Task: estimate the DFT (r2SCAN) result for HfGeO4 (P-421m).
Answer: electron effective mass m* 0.47 m_0